Calculated properties

compound & functional & shortest distance across [Å] & interface dipole [eV] \\
\hline
I4/m Ti5Te4(110) on P63/mmc BN(0001) & r2SCAN+rVV10 & 3.48 & 0.306 \\